{"formula": "Ba2PdPtBi4", "sg": "Amm2", "xc": "r²SCAN+rVV10", "electrons per atom (filled shells, Ba 5p)": 6.0, "band centre from the Fermi level (filled shells, Ba 5p) [eV]": -14.10, "electrons per atom (filled shells, Pd 4d)": 9.4, "band centre from the Fermi level (filled shells, Pd 4d) [eV]": -3.20, "electrons per atom (filled shells, Pt 5d)": 9.2, "band centre from the Fermi level (filled shells, Pt 5d) [eV]": -3.30}
{"formula": "Sc2Ni2Ga", "sg": "C2/c", "xc": "r²SCAN", "width of hyperbolic range [eV]": 0.00, "mean interband ε2 from 800 to 2500 nm": 40}
{"formula": "C12H10B2N2O2", "sg": "P21/c", "xc": "r²SCAN+rVV10", "elastic constant (C11) [GPa]": 17.4, "elastic constant (C12) [GPa]": 11.3, "elastic constant (C13) [GPa]": 11.5, "elastic constant (C22) [GPa]": 26.0, "elastic constant (C23) [GPa]": 15.8, "elastic constant (C33) [GPa]": 24.8}
{"formula": "CuTi2Se4", "sg": "C2/m", "xc": "r²SCAN", "electrons per atom (filled shells, Cu 3d)": 9.7, "band centre from the Fermi level (filled shells, Cu 3d) [eV]": -2.67, "electrons per atom (filled shells, Ti 3d)": 2.8, "band centre from the Fermi level (filled shells, Ti 3d) [eV]": -2.93, "electrons per atom (filled shells, Se 4p)": 4.6, "band centre from the Fermi level (filled shells, Se 4p) [eV]": -3.80}
{"formula": "ordered Hg0.4Cd0.4Zn0.2Se", "sg": "I-4m2", "xc": "r²SCAN+rVV10", "gap slope with pressure [meV/GPa]": 31.5, "calculated gap slope with log volume [eV]": -1.77, "calculated least direct gap slope with log volume [eV]": -1.77, "hydrostatic bulk modulus [GPa]": 56.2}
{"formula": "Ni6Ga2N", "sg": "P4/mmm", "xc": "r²SCAN", "electrons per atom (filled shells, N 2p)": 4.3, "band centre from the Fermi level (filled shells, N 2p) [eV]": -7.27}
{"formula": "Sc4NbCo5", "sg": "P4/mmm", "xc": "r²SCAN", "nearest neighbours (Nb–Co) [Å]": 2.62, "nearest neighbours (Sc–Co) [Å]": 2.68}
{"formula": "CaMg2I6", "sg": "C2/m", "xc": "r²SCAN+SOC", "valence spin splitting [meV]": 0.00, "valence spin splitting coefficient α [eV Å]": 0.00, "conduction spin splitting [meV]": 0.00, "conduction spin splitting coefficient α [eV Å]": 0.00}
{"formula": "Fe2Ni5Ir", "sg": "Pbam", "xc": "r²SCAN", "nearest neighbours (Fe–Ni) [Å]": 2.47, "nearest neighbours (Ni–Ni) [Å]": 2.50, "nearest neighbours (Ni–Ir) [Å]": 2.54}
{"formula": "Rb2KRhH6", "sg": "Fm-3m", "xc": "r²SCAN", "energy of formation [eV/atom]": -0.41}
{"formula": "HfZr2Mn9", "sg": "P3m1", "xc": "r²SCAN", "sizes of spin moments (with spin-orbit coupling, Hf) [μB]": 0.15, "sizes of spin moments (with spin-orbit coupling, Zr) [μB]": 0.26}
{"formula": "La12Si6Bi", "sg": "Im-3", "xc": "r²SCAN", "Curie Weiss temperature [K]": 58}
{"formula": "HfCuB", "sg": "Cmcm", "xc": "r²SCAN", "plasma frequency [eV]": 4.01, "rms Fermi velocity [×10⁵ m/s]": 5.70, "resistivity times mean free path [×10⁻¹⁶ Ω m²]": 18.7, "lowest plasma frequency [eV]": 1.95, "highest plasma frequency [eV]": 4.77, "resistivity times mean free path along best axis [×10⁻¹⁶ Ω m²]": 13.3}
{"formula": "Pd6AgBi2", "sg": "C2/m", "xc": "r²SCAN", "states at the Fermi level per eV per atom of its element (Pd 4d)": 0.31, "states at the Fermi level per eV per atom of its element (Ag 4d)": 0.047, "states at the Fermi level per eV per atom of its element (Bi 6s)": 0.084, "states at the Fermi level per eV per atom of its element (Bi 6p)": 0.40}
{"formula": "CsPuSeS", "sg": "R3m", "xc": "r²SCAN+rVV10", "electron density of states mass [m_e]": 14, "effective density of conduction states at 300 K [per cm³]": 1.3e+21, "distance to the next conduction band of its spin [eV]": 0.07, "distance to the conduction bottom of the other spin [eV]": 0.93, "hole mass [m_e]": 0.70, "hole density of states mass [m_e]": 1.0}
{"formula": "RuO2F2", "sg": "P4_12_12", "xc": "r²SCAN", "energy of formation [eV/atom]": -1.28}
{"formula": "W3Mo8", "sg": "C2/m", "xc": "r²SCAN", "mean Bader basin volume (W) [Å³]": 16.8, "mean Bader basin volume (Mo) [Å³]": 15.3}
{"formula": "paramontroseite vanadium(IV) oxide", "sg": "Pnma", "xc": "HSE", "calculated band gap [eV]": 1.08, "experiment": "VO2 (monoclinic, P21/c): band gap = 0.7 eV (low-temperature semiconducting phase)"}
{"formula": "Y2MgNiO6", "sg": "R-3", "xc": "r²SCAN", "r2SCAN gap without the coupling [eV]": 1.89}
{"formula": "IrGa", "sg": "C2/m", "xc": "r²SCAN", "calculated band gap [eV]": 0.00}
{"formula": "Ba3Ag3Al8", "sg": "Immm", "xc": "r²SCAN", "states at the Fermi level [per eV per atom]": 0.29}
{"formula": "C13H20BNO2", "sg": "P-1", "xc": "r²SCAN+rVV10", "energy of formation [eV/atom]": -0.26}
{"formula": "double perovskite La2CoPtO6", "xc": "r²SCAN+U", "Neel temperature [K]": 10, "mean field temperature [K]": 15, "Curie Weiss temperature [K]": -6.8, "magnon bandwidth [meV]": 3.3, "fastest magnon speed [km/s]": 1.7, "slowest magnon speed [km/s]": 0.99}
{"formula": "Rb2NpO2F4", "sg": "C2/m", "xc": "r²SCAN", "electron mass (along b) [m_e]": 9.7}